Simulation summary

[r²SCAN+rVV10] bilayer of α-In2Se3-type In2S3 (fourfold side up) on α-In2Se3-type In2S3 (fourfold side down) with its upper layer shifted 5/12 of the cell's long diagonal from AbBcA AcBbA stacking, at +4% biaxial strain, sites lettered from the bottom, anions in capitals, AbBcA BaCcB is at 1/3 (remark: not checked against measurements): total energy relative to the AbBcA BaCcB stacking = 15.50 meV per unit cell, d_int (distance between the layers' facing atomic planes) = 2.952 Å, electrostatic potential of the top vacuum region relative to the bottom one = -13.3 mV
[optB86b-vdW] bilayer of α-In2Se3-type Al2Te3 (fourfold side up) on α-In2Se3-type Al2Te3 (fourfold side down) in AbBcA AcBbA stacking, stacking order: bottom → top, anions: uppercase (remark: not checked against measurements; sensitive to the choice of valence shells): total energy relative to the AbBcA BaCcB stacking = 99.03 meV per unit cell, d_int (distance between the layers' facing atomic planes) = 4.161 Å